Computed values

Compound; Case; Functional; Remark; Result
wurtzite AlN with Ga on 66.7% of the cation sites; stress-free, one quasi-random Ga32Al16N48 cell, single domain; DFT-PBEsol; not checked against measurements; "piezoelectric tensor component e33 0.96 C/m2; piezoelectric tensor component e31 -0.49 C/m2; piezoelectric tensor component e15 -0.33 C/m2; effective thin-film piezoelectric coefficient e31,f -0.73 C/m2"
vacancy-compensated Gd-doped Pca2₁ ZrO2, Gd on 6.25% of cation sites and vacancies on 1.56% of O sites; stress-free, one quasi-random Zr30Gd2O63 cell, single domain, axis 1 the long one and 3 along the polarization as counted from fluorite; DFT (LDA); not checked against measurements; "piezoelectric tensor component e33 -1.26 C/m2; piezoelectric tensor component e31 0.38 C/m2; piezoelectric tensor component e32 -1.55 C/m2; piezoelectric tensor component e15 0.08 C/m2; piezoelectric tensor component e24 0.95 C/m2"
wurtzite Al0.75Sc0.25N with As on 4.17% of the anion sites; stress-free, one quasi-random Al36Sc12N46As2 cell, single domain; DFT-PBEsol; not checked against measurements; "piezoelectric tensor component e33 2.10 C/m2; piezoelectric tensor component e31 -0.65 C/m2; piezoelectric tensor component e15 -0.27 C/m2; effective thin-film piezoelectric coefficient e31,f -1.65 C/m2"
wurtzite GaN with In on 16.7% of the cation sites; stress-free, one quasi-random Ga40In8N48 cell, single domain; DFT (r2SCAN); not checked against measurements; "piezoelectric tensor component e33 0.83 C/m2; piezoelectric tensor component e31 -0.45 C/m2; piezoelectric tensor component e15 -0.31 C/m2; effective thin-film piezoelectric coefficient e31,f -0.67 C/m2"
vacancy-compensated Mg-doped Pca2₁ Hf0.5Zr0.5O2, Mg on 3.12% of cation sites and vacancies on 1.56% of O sites; (001) film at 0% biaxial strain, one quasi-random Zr16Hf15MgO63 cell, single domain, axis 1 the long one and 3 along the polarization as counted from fluorite; DFT (r2SCAN); not checked against measurements; "piezoelectric tensor component e33 -1.21 C/m2; piezoelectric tensor component e31 -1.70 C/m2; piezoelectric tensor component e32 -1.60 C/m2; piezoelectric tensor component e15 -0.28 C/m2; piezoelectric tensor component e24 0.66 C/m2"
Mg-Nb co-doped wurtzite GaN with 33.3% Mg and 16.7% Nb on the cation sites; stress-free, one quasi-random Ga24Mg16Nb8N48 cell, single domain; r2SCAN+rVV10; not checked against measurements; "piezoelectric tensor component e33 1.79 C/m2; piezoelectric tensor component e31 -0.42 C/m2; piezoelectric tensor component e15 -0.20 C/m2; effective thin-film piezoelectric coefficient e31,f -1.31 C/m2"
orthorhombic Pca2_1 ZrO2 with La and Al on 3.12% and 3.12% of the cation sites and compensating V_O on 1.56% of the O sites; stress-free, one quasi-random Zr30LaAlO63 cell, single domain, axis 1 the long one and 3 along the polarization as counted from fluorite; hybrid DFT (HSE06); not checked against measurements; "piezoelectric tensor component e33 -1.43 C/m2; piezoelectric tensor component e31 -1.79 C/m2; piezoelectric tensor component e32 -1.90 C/m2; piezoelectric tensor component e15 -0.29 C/m2; piezoelectric tensor component e24 0.53 C/m2"
6.25 cat% Sr-doped polar orthorhombic ZrO2 (Pca21) with charge-compensating vacancies on 3.12% of the oxygen sites and dopants sequentially filling neighboring cation layers perpendicular to the c axis; stress-free, Zr30Sr2O62 cell, single domain, axis 1 the long one and 3 along the polarization as counted from fluorite; DFT (r2SCAN); "not checked against measurements; functionals disagree widely"; piezoelectric tensor component e33 -0.96 C/m2
ZnO (wurtzite), Be content 50% of cation sites; stress-free, one quasi-random Zn24Be24O48 cell, single domain; hybrid DFT (HSE06); "not checked against measurements; functionals disagree widely"; piezoelectric tensor component e33 -0.10 C/m2
vacancy-compensated Mg-doped Pca2₁ HfO2, Mg on 3.12% of cation sites and vacancies on 1.56% of O sites; (111) film at +3% biaxial strain, one quasi-random Hf31MgO63 cell, single domain, axis 1 the long one and 3 along the polarization as counted from fluorite; DFT (LDA); "not checked against measurements; functionals disagree widely"; piezoelectric tensor component e33 -1.08 C/m2
Zn0.67Mg0.33O (wurtzite), Ca content 8.33% of cation sites; stress-free, one quasi-random Zn28Mg16Ca4O48 cell, single domain; DFT-PBEsol; not checked against measurements; "piezoelectric tensor component e33 1.55 C/m2; piezoelectric tensor component e31 -0.62 C/m2; piezoelectric tensor component e15 -0.45 C/m2; effective thin-film piezoelectric coefficient e31,f -1.59 C/m2"
O-doped wurtzite AlN with O on 6.25% of anion sites and charge-compensating vacancies on 2.08% of cation sites; (0001) film at +2% biaxial strain, Al47N45O3 cell, single domain; DFT (LDA); not checked against measurements; "piezoelectric tensor component e33 2.06 C/m2; piezoelectric tensor component e31 -0.65 C/m2; piezoelectric tensor component e15 -0.24 C/m2; effective thin-film piezoelectric coefficient e31,f -1.43 C/m2"
wurtzite AlN co-doped with 25% Mg and 25% Hf on the cation sublattice, with the dopants restricted to every other basal plane; stress-free, Al24Mg12Hf12N48 cell, single domain; r2SCAN+rVV10; not checked against measurements; "piezoelectric tensor component e33 2.08 C/m2; piezoelectric tensor component e31 -0.55 C/m2; piezoelectric tensor component e15 -0.35 C/m2; effective thin-film piezoelectric coefficient e31,f -1.82 C/m2"
wurtzite GaN with Sc on 25% of the cation sites; stress-free, one quasi-random Ga36Sc12N48 cell, single domain; DFT-PBEsol; not checked against measurements; "piezoelectric tensor component e33 1.48 C/m2; piezoelectric tensor component e31 -0.51 C/m2; piezoelectric tensor component e15 -0.26 C/m2; effective thin-film piezoelectric coefficient e31,f -1.18 C/m2"
Sr-Si co-doped wurtzite AlN with 12.5% Sr and 12.5% Si on the cation sites; stress-free, one quasi-random Al36Sr6Si6N48 cell, single domain; r2SCAN+rVV10; not checked against measurements; "piezoelectric tensor component e33 1.06 C/m2; piezoelectric tensor component e31 -0.42 C/m2; piezoelectric tensor component e15 -0.37 C/m2; effective thin-film piezoelectric coefficient e31,f -0.75 C/m2"
wurtzite Al0.75Sc0.25N with Si on 6.25% of the cation sites and compensating vacancies on 2.08% of the cation sites; (0001) film at +2% biaxial strain, one quasi-random Al32Sc12Si3N48 cell, single domain; DFT (r2SCAN); not checked against measurements; "piezoelectric tensor component e33 2.73 C/m2; piezoelectric tensor component e31 -0.47 C/m2; piezoelectric tensor component e15 -0.12 C/m2; effective thin-film piezoelectric coefficient e31,f -2.03 C/m2"
Li-Zr co-doped wurtzite GaN with 12.5% Li and 25% Zr on the cation sites; stress-free, one quasi-random Ga30Zr12Li6N48 cell, single domain; r2SCAN+rVV10; not checked against measurements; "piezoelectric tensor component e33 2.78 C/m2; piezoelectric tensor component e31 -0.52 C/m2; piezoelectric tensor component e15 -0.22 C/m2; effective thin-film piezoelectric coefficient e31,f -2.23 C/m2"
wurtzite GaN with Zn on 33.3% of the cation sites and Nb on 16.7% of the cation sites; stress-free, one quasi-random Ga24Zn16Nb8N48 cell, single domain; DFT (r2SCAN); not checked against measurements; "piezoelectric tensor component e33 1.29 C/m2; piezoelectric tensor component e31 -0.38 C/m2; piezoelectric tensor component e15 -0.14 C/m2; effective thin-film piezoelectric coefficient e31,f -0.89 C/m2"
polar orthorhombic (Pca21) ZrO2 with Al on 6.25% of the cation sites and compensating vacancies on 1.56% of the O sites; (001) film at -1% biaxial strain, one quasi-random Zr30Al2O63 cell, single domain, axis 1 the long one and 3 along the polarization as counted from fluorite; DFT (LDA); not checked against measurements; "piezoelectric tensor component e33 -1.05 C/m2; piezoelectric tensor component e31 -0.28 C/m2; piezoelectric tensor component e32 -1.53 C/m2; piezoelectric tensor component e15 -0.01 C/m2; piezoelectric tensor component e24 1.10 C/m2"
polar orthorhombic (Pca21) Hf0.5Zr0.5O2 with Si on 3.12% of the cation sites and uncompensated vacancies on 3.12% of the O sites; stress-free, one quasi-random Zr16Hf15SiO62 cell, single domain, axis 1 the long one and 3 along the polarization as counted from fluorite; DFT (LDA); not checked against measurements; "piezoelectric tensor component e33 -1.39 C/m2; piezoelectric tensor component e31 -1.17 C/m2; piezoelectric tensor component e32 -1.57 C/m2; piezoelectric tensor component e15 -0.09 C/m2; piezoelectric tensor component e24 0.67 C/m2"
In/Ta co-substituted Pca2₁ HfO2 (In on 12.5% of cation sites, Ta on 12.5% of cation sites); stress-free, one quasi-random Hf24In4Ta4O64 cell, single domain, axis 1 the long one and 3 along the polarization as counted from fluorite; DFT (LDA); not checked against measurements; "piezoelectric tensor component e33 -1.58 C/m2; piezoelectric tensor component e31 -1.77 C/m2; piezoelectric tensor component e32 -1.37 C/m2; piezoelectric tensor component e15 -0.23 C/m2; piezoelectric tensor component e24 0.68 C/m2"
Zn-Nb co-doped wurtzite GaN with 16.7% Zn and 8.33% Nb on the cation sites; stress-free, one quasi-random Ga36Zn8Nb4N48 cell, single domain; DFT (r2SCAN); not checked against measurements; "piezoelectric tensor component e33 0.84 C/m2; piezoelectric tensor component e31 -0.33 C/m2; piezoelectric tensor component e15 -0.22 C/m2; effective thin-film piezoelectric coefficient e31,f -0.58 C/m2"
wurtzite Zn0.67Mg0.33O with La on 12.5% of the cation sites and compensating vacancies on 6.25% of the cation sites; stress-free, one quasi-random Zn23Mg16La6O48 cell, single domain; r2SCAN+rVV10; not checked against measurements; "piezoelectric tensor component e33 1.46 C/m2; piezoelectric tensor component e31 -0.11 C/m2; piezoelectric tensor component e15 -0.34 C/m2; effective thin-film piezoelectric coefficient e31,f -0.85 C/m2"
GaN (wurtzite), La content 16.7% of cation sites; (0001) film at +3% biaxial strain, one quasi-random Ga40La8N48 cell, single domain; r2SCAN+rVV10; not checked against measurements; "piezoelectric tensor component e33 1.27 C/m2; piezoelectric tensor component e31 -0.28 C/m2; piezoelectric tensor component e15 -0.28 C/m2; effective thin-film piezoelectric coefficient e31,f -0.72 C/m2"
orthorhombic Pca2_1 HfO2 with La and Sc on 3.12% and 3.12% of the cation sites and compensating V_O on 1.56% of the O sites; stress-free, one quasi-random Hf30LaScO63 cell, single domain, axis 1 the long one and 3 along the polarization as counted from fluorite; DFT-PBEsol; not checked against measurements; "piezoelectric tensor component e33 -1.36 C/m2; piezoelectric tensor component e31 -1.44 C/m2; piezoelectric tensor component e32 -1.52 C/m2; piezoelectric tensor component e15 -0.22 C/m2; piezoelectric tensor component e24 0.60 C/m2"
vacancy-compensated Mn-doped Pca2₁ HfO2, Mn on 6.25% of cation sites and vacancies on 3.12% of O sites; stress-free, one quasi-random Hf30Mn2O62 cell, single domain, axis 1 the long one and 3 along the polarization as counted from fluorite; DFT-PBEsol; not checked against measurements; "piezoelectric tensor component e33 -1.15 C/m2; piezoelectric tensor component e31 -1.38 C/m2; piezoelectric tensor component e32 -1.36 C/m2; piezoelectric tensor component e15 -0.20 C/m2; piezoelectric tensor component e24 0.56 C/m2"
vacancy-compensated In-doped Pca2₁ ZrO2, In on 6.25% of cation sites and vacancies on 1.56% of O sites; (111) film at -2% biaxial strain, one quasi-random Zr30In2O63 cell, single domain, axis 1 the long one and 3 along the polarization as counted from fluorite; DFT (r2SCAN); not checked against measurements; "piezoelectric tensor component e33 -1.65 C/m2; piezoelectric tensor component e31 -1.28 C/m2; piezoelectric tensor component e32 -1.77 C/m2; piezoelectric tensor component e15 -0.09 C/m2; piezoelectric tensor component e24 0.78 C/m2"
oxygen-deficient wurtzite ZnO (4.17% of O sites vacant, no charge compensation); stress-free, Zn48O46 cell, single domain; DFT-PBEsol; not checked against measurements; "piezoelectric tensor component e33 1.17 C/m2; piezoelectric tensor component e31 -0.55 C/m2; piezoelectric tensor component e15 -0.42 C/m2; effective thin-film piezoelectric coefficient e31,f -1.12 C/m2"
polar orthorhombic (Pca21) HfO2 with Sr on 3.12% of the cation sites and compensating vacancies on 1.56% of the O sites; (001) film at 0% biaxial strain, one quasi-random Hf31SrO63 cell, single domain, axis 1 the long one and 3 along the polarization as counted from fluorite; DFT (r2SCAN); not checked against measurements; "piezoelectric tensor component e33 -1.27 C/m2; piezoelectric tensor component e31 -1.74 C/m2; piezoelectric tensor component e32 -1.54 C/m2; piezoelectric tensor component e15 -0.31 C/m2; piezoelectric tensor component e24 0.54 C/m2"
Al0.67Sc0.33N (wurtzite), B content 16.7% of cation sites; (0001) film at +2% biaxial strain, one quasi-random Al24Sc16B8N48 cell, single domain; DFT (r2SCAN); not checked against measurements; "piezoelectric tensor component e33 2.80 C/m2; piezoelectric tensor component e31 -0.46 C/m2; piezoelectric tensor component e15 -0.20 C/m2; effective thin-film piezoelectric coefficient e31,f -2.33 C/m2"
wurtzite AlN with Be on 12.5% of the cation sites and Zr on 12.5% of the cation sites; stress-free, one quasi-random Al36Be6Zr6N48 cell, single domain; hybrid DFT (HSE06); "not checked against measurements; linear only in small strains; functionals disagree widely"; piezoelectric tensor component e33 1.50 C/m2
Mg-Ti co-doped wurtzite AlN with 16.7% Mg and 16.7% Ti on the cation sites; (0001) film at -2% biaxial strain, one quasi-random Al32Mg8Ti8N48 cell, single domain; DFT (r2SCAN); not checked against measurements; "piezoelectric tensor component e33 1.28 C/m2; piezoelectric tensor component e31 -0.66 C/m2; piezoelectric tensor component e15 -0.35 C/m2; effective thin-film piezoelectric coefficient e31,f -1.14 C/m2"